Simulation summary

crystal; space group; method; mean interatomic distance between gallium and its 4 nearest neighbouring atoms [Å]; mean interatomic distance between boron and its 4 nearest neighbouring atoms [Å]
Ga3BN4; Cm, No. 8; DFT-r2SCAN; 1.927; 1.699